DFT results

Task: estimate the r2SCAN+rVV10 result for Ge-doped m-ZrO2 (P21/c), 6.25 cat% Ge (epitaxially strained to the (111) plane of the polar phase at +3% biaxial strain, in its own lowest-energy orientation, single Zr30Ge2O64 SQS).
Answer: average Bader charge per Ge atom 2.50 e, average Bader charge per Zr atom 2.68 e and average Bader charge per O atom -1.33 e

Task: estimate the r2SCAN+rVV10 result for antipolar o-Hf0.5Zr0.5O2 (Pbca) with Ge substituted at 6.25% of the cation sites (epitaxially strained to the (001) plane of the polar phase at -3% biaxial strain, in its own lowest-energy orientation, single Hf15Zr15Ge2O64 SQS).
Answer: average Bader charge per Ge atom 2.50 e, average Bader charge per Hf atom 2.73 e, average Bader charge per Zr atom 2.69 e and average Bader charge per O atom -1.35 e